Ge5 S6 Sn1 (space group Pm, monoclinic) | PBEsol | average of the 6 shortest interatomic distances from the S site 2.737 Å
ordered Sn<sub>0.5</sub>Ge<sub>0.5</sub>S (space group Pm, monoclinic) | PBEsol | average of the 6 shortest interatomic distances from the S site 2.863 Å